Computed values

compound, symmetry, system, functional, remark, result, lab value
Ba4 Bi2 Cd2 O12, P1, -, r2SCAN+rVV10, -, net spin moment 0.00 μB per atom, -
Bi3 O11 Os2 Re1, Pnnn, -, r²SCAN, -, formation energy from the elements -1.33 eV atom⁻¹, -
Ag4 Mn3 O6 Pd1, C2/m, -, r²SCAN, -, net spin moment 0.00 μB per atom, -
aluminium perrhenate, R3, (01-12) surface plane, r²SCAN, perhaps lowered by a distortion, surface formation energy 0.39 J m-2, -
stannous telluride, Pnma, temperature: 300, r2SCAN+rVV10, -, "phonon thermal conductivity κph in the direction where it is highest, from the Boltzmann equation with r2SCAN at 300 K 2.06 W/(m K); directionally averaged lattice thermal conductivity κl at 300 K for a monoisotopic composition (Peierls–Boltzmann equation, r2SCAN) 1.37 W/(m K); four-phonon scattering fraction for heat-carrying modes at 300 K from the Boltzmann transport equation with r2SCAN 24.7 %; MFP below which phonons contribute 50% of κ_lat at 300 K (r²SCAN, BTE) 9.6 nm; lattice thermal conductivity along the a axis at 300 K from the Boltzmann transport equation with r2SCAN 0.63 W/(m K); b-axis lattice thermal conductivity at 300 K from the Boltzmann transport equation with r2SCAN 2.06 W/(m K)", SnTe (Fm-3m): thermal conductivity 9.1 W/(m K) (300 K)
Al1 Si2, I4_1/amd, spin-orbit: if heavy, r2SCAN with the coupling to phonons, -, "r2SCAN electronic specific heat coefficient γ, including any spin-orbit correction 2.56 mJ/(mol K²)", -
YMg9, Cmmm, -, r²SCAN, -, D_calc 2.16 g/cm3; energy relative to competing phases 14 meV/atom; atomization energy per atom 1.98 eV atom⁻¹; density of states at the Fermi energy 0.48 per eV per atom, -
B1 Li3 O1, R-3m, -, r²SCAN, -, volume 8.2 Å³/atom, -
vanadium(IV) oxide(B), C2/m, (60-1) surface plane, r²SCAN, -, surface formation energy 0.89 J m-2, -
Ac2MgO4, I4/mmm, (111) surface, r²SCAN, -, surface formation energy 1.03 J m-2, -
La17 O48 Sc15, P-1, -, r²SCAN, -, εs 32.9, -
As3 Cu1 Na1 Rb3 Si1, P-6, -, r2SCAN+rVV10, -, volume 28.8 Å³/atom, -
Pr4As3, I-43d, (211) surface, r2SCAN+rVV10, -, surface formation energy 1.15 J m-2, -
Ca2CdTe3, P-3m1, -, HSE06, -, calculated band-gap energy 1.83 eV, -
Cs2 Ga1 In1 Te4, Cc, -, r2SCAN+rVV10, -, "phonon thermal conductivity κph in the direction where it is highest, from the Boltzmann equation with r2SCAN at 300 K 0.31 W/(m K)", -
α-perfluoromethane, C2/c, (110) surface plane, r2SCAN+rVV10, -, surface formation energy 0.10 J m-2, -
Hf1 Mg2 N6 Zr3, C2, -, r²SCAN, -, D_calc 7.02 g/cm3; atomization energy per atom 6.36 eV atom⁻¹; density of states at the Fermi energy 0.22 per eV per atom, -
molybdenum monocarbide, I4_1md, -, r²SCAN, -, shear modulus 259 GPa; Young's modulus 629 GPa, -
niobium(IV) selenide, R-3m, (0001) surface plane, r2SCAN+D4, -, surface formation energy 0.15 J m-2, -
Li2 S3 Ti1, Fddd, -, r²SCAN, -, incompressibility 56 GPa, -
Bi2 Nb1 Rb7 Sb2, Imma, -, r2SCAN+rVV10, -, formation energy from the elements -0.38 eV atom⁻¹, -
sodium indate, I4_1/amd, temperature: 300, "Boltzmann equation in PET-MAD, on a structure that the potential relaxed and DFT didn't", -, "off-diagonal share of the lattice thermal conductivity at 300 K in an MLIP-based BTE calculation 4.45 %; relative contribution of four-phonon processes to the scattering of heat-carrying modes at 300 K, from the Boltzmann transport equation with a machine-learned potential 20.8 %; mean free path above which phonons carry half of the heat at 300 K (Boltzmann transport, machine-learned potential) 56.5 nm; phonon thermal conductivity along a at 300 K from the BTE with MLIP force constants 10.06 W/(m K); lattice thermal conductivity along the b axis at 300 K from the Boltzmann transport equation with a machine-learning potential 10.06 W/(m K); c-axis phonon thermal conductivity κph at T = 300 K (Boltzmann transport equation, MLFF) 8.85 W/(m K)", -
Rh2TeO6, P42/mnm, -, r²SCAN, -, net spin moment 0.00 μB per atom, -
MgTiTeO6, P42nm, temperature: 300, "Boltzmann equation in PET-MAD, on a structure that the potential relaxed and DFT didn't", -, "off-diagonal share of the lattice thermal conductivity at 300 K in an MLIP-based BTE calculation 3.48 %; relative contribution of four-phonon processes to the scattering of heat-carrying modes at 300 K, from the Boltzmann transport equation with a machine-learned potential 2.8 %; mean free path above which phonons carry half of the heat at 300 K (Boltzmann transport, machine-learned potential) 61.8 nm; phonon thermal conductivity along a at 300 K from the BTE with MLIP force constants 13.60 W/(m K); lattice thermal conductivity along the b axis at 300 K from the Boltzmann transport equation with a machine-learning potential 13.60 W/(m K); c-axis phonon thermal conductivity κph at T = 300 K (Boltzmann transport equation, MLFF) 13.33 W/(m K)", -